Simulation summary

| formula | symmetry | method | calculated band gap [eV] |
|---|---|---|---|
| SrHgRe2O8 | C2/m, #12 | HSE06 | 3.3 |
| Sn2TeAt2 | R-3m, #166 | HSE06 | 0.9 |
| RhCuGa4 | I41/amd, #141 | r²SCAN | 0.0 |
| BaMgSnSb2 | Cmc21 | r2SCAN+rVV10 | 0.0 |
| barium diselenide | Cm, #8 | HSE06 | 2.0 |
| Mn3(P2O7)2 | P1, #1 | HSE06 | 1.5 |
| Fr2Ga2As2O | C2/m, #12 | HSE06 | 1.6 |
| MnP3O9 | Pccn | HSE06 | 3.1 |